DFT results

## tetragonal Y₂Sc₃N₅ (space group No. 139)
r2SCAN results
volume: 13 Å³/atom

## gray arsenic
PBE+D3(BJ) results
bulk modulus: 57 GPa
measured: bulk modulus 59 GPa

## tetragonal lead zirconate (PbZrO₃) (space group No. 99)
LAK results
remark: doubtful: it includes the strain energy of another functional's geometry
energy of formation: -2.8 eV/atom

## Ta3NbO10 (space group Amm2), +1.5% uniaxial strain along [100]
PBEsol results
energy relative to the unstrained cell: 2.461 meV/atom
uniaxial stress, positive in tension: 3.033 GPa